First-principles data

## Sc4SiC2Sb (P-6m2)
r²SCAN results
mean Bader atomic volume of scandium: 10.5 Å^3
mean Bader atomic volume of silicon: 28.1 Å^3
mean Bader atomic volume of carbon: 17.9 Å^3
mean Bader atomic volume of antimony: 31.8 Å^3

## Sr2Au6Ga (Fm-3m)
r²SCAN results
mean Bader atomic volume of strontium: 17.9 Å^3
mean Bader atomic volume of gold: 25.5 Å^3
mean Bader atomic volume of gallium: 12.6 Å^3